{"formula": "the reaction NH3* → NH2* + H* on Rh(111) precovered with 1.9 (EtCp) per nm²", "case": "1.57 nm² cell", "xc": "rev-vdW-DF2", "remark": "this method missed its lab check on clean surfaces' barriers; the clean surface's cell may differ in width", "energy of the transition state less that on the clean surface, both relative to the gas [eV]": 0.19}